formula & system & method & remark & energy of adsorption, negative when adsorption is favorable [eV] \\
\hline
NH$_{2}$ on dehydrated amorphous SiO$_{2}$ with strained, exposed Si and 1.4 free OH/nm² & non-dissociative adsorption, θ = 0.69 nm⁻² & RPBE-D3//r²SCAN+rVV10 & the same calculation in r2SCAN+rVV10 missed its lab check; one small patch, and a learned potential made the glass; the surface is metastable, as it has a lower form & -1.41 \\
H$_{2}$O$_{2}$ adsorbate on hydroxylated hexagonal wurtzite ZnO(10$\bar{1}$0) with surface densities of 3.0 nm⁻² terminal OH, 3.0 nm⁻² bridging OH and 3.0 nm⁻² H$_{2}$O & non-dissociative adsorption, θ = 0.75 nm⁻² & rev-vdW-DF2//r²SCAN+rVV10 & not checked against measurements & -0.81 \\